{"formula": "cubic carbon", "sg": "Fd-3m, cubic", "case": "complex of a substitutional N dopant and a substitutional As dopant (NC–AsC), charge state 0, Cs symmetry", "xc": "PBEsol at r2SCAN's lattice", "remark": "further local modes may be missing", "average N–C bond length over 2 bonds to the defect N [angstrom]": 1.375}